First-principles data

## Cr₃As in Pm3̄n
DFT-LDA results
near-Fermi-level density of states (DOS, window half-width ≈ 0.4 eV): 0.890 states/eV per atom